First-principles data

| formula | symmetry | functional | remark | net moment [μB/atom] |
|---|---|---|---|---|
| Cl3InMg | R3m | r2SCAN+rVV10 | - | 0.00 |
| AsO4Sb | P21/m | r2SCAN+D4 | - | 0.00 |
| AcPt2Ra | P21/m | r²SCAN | - | 0.00 |
| Li3BrF2 | I4/mmm | r²SCAN | - | 0.00 |
| S4SbTl2Y | P2/m | GGA-PBE | - | 0.00 |
| F5KLuNa | Ama2 | r2SCAN+rVV10 | - | 0.00 |
| Hf2PdSe6 | C2/m | r2SCAN+rVV10 | - | 0.00 |
| KAlHF3 | P4bm | r2SCAN+rVV10 | - | 0.00 |
| YRu2P2 | I4/mmm | r²SCAN | - | 0.00 |
| corrosive sublimate | R-3m | r2SCAN+D4 | - | 0.00 |
| β-ditin pyrophosphate | P-1 | r²SCAN | - | 0.00 |
| InSiTe3 | P-31m | r2SCAN+rVV10 | - | 0.00 |
| CaCdLi | Imm2 | r²SCAN | - | 0.00 |
| ThAgPb | P63mc | GGA-PBEsol | - | 0.00 |
| bismoclite (bismuth(III) oxychloride) | - | r2SCAN+rVV10 | - | 0.00 |
| CsBr3 | Pnma | r2SCAN+rVV10 | - | 0.00 |
| La4O15SrTi4 | P-3c1 | GGA-PBEsol | - | 0.00 |
| copper monochloride | P-3m1 | r²SCAN | - | 0.00 |
| Al12N13Ti20 | P3m1 | r²SCAN | - | 0.00 |
| LaAs | Pm-3m | r2SCAN+rVV10 | - | 0.00 |
| P4PdPt | P2/m | r2SCAN+rVV10 | - | 0.00 |
| AlB5Nb3 | P-62m | DFT-LDA | - | 0.00 |
| Cs2GeSe3 | C2/m | r2SCAN+rVV10 | - | 0.00 |
| Ca3Se4Sn | P4/mmm | r2SCAN+rVV10 | - | 0.00 |
| Pb2NbW2O8 | Pmmm | r²SCAN | - | 0.00 |
| Er2Ga3Ni | Cm | r²SCAN | 4f moments left out | 0.00 |
| B2Be2Mg | P-3m1 | r²SCAN | - | 0.00 |
| Hg4ZrCl6 | P-31m | r2SCAN+rVV10 | - | 0.00 |
| Ca2H2Tl2Yb | I4/mmm | r²SCAN | - | 0.00 |
| B2BeLiMo | I-4m2 | r²SCAN | - | 0.00 |
| aluminum orthoarsenate | I-4 | r2SCAN+rVV10 | - | 0.00 |
| Pb3V2O8 | P21/c | r2SCAN+rVV10 | - | 0.00 |